Computed values

At the r2SCAN+rVV10 level, a tetragonal Cr$_{5}$B$_{3}$(001)/B2 TbMg(100) junction shows a separation work of 4.18 J/m^2, a shortest nearest-neighbor distance across the interface of 2.74 Å and a contact potential difference V$_{CPD}$ of 2.54 eV.

At the r2SCAN+rVV10 level, a bcc Na(110)/tetragonal Co$_{2}$B(110) junction, lattice match 3 shows a separation work of 1.75 J/m^2, a shortest nearest-neighbor distance across the interface of 2.80 Å and a contact potential difference V$_{CPD}$ of -1.90 eV.

According to r2SCAN+rVV10, a cubic ZrRh$_{3}$(100)/γ-Bi$_{2}$MoO$_{6}$(110) junction (remark: this method failed a lab check: work of separation) has a separation work of 1.96 J/m^2.

At the r2SCAN+rVV10 level, a cubic Nb$_{3}$Sn(111)/hexagonal Ru(0001) junction shows a separation work of 4.32 J/m^2, a shortest nearest-neighbor distance across the interface of 2.51 Å and a contact potential difference V$_{CPD}$ of -1.42 eV.

According to r2SCAN+rVV10, a cubic SrTiO$_{3}$(100)/cubic FeS$_{2}$(100) junction has a separation work of 0.891 J/m^2, a shortest nearest-neighbor distance across the interface of 2.60 Å and an interface dipole Δ of 0.613 eV.